Calculations on TaCsN2 (Fd-3m) (on the lattice of CsVN2) with N12-SX yield a calculated smallest direct gap of 4.084 eV.
Calculations on Li4CuAsBrCl (Imm2) with DFT-PBEsol yield a volume of 21.5 Å³/atom.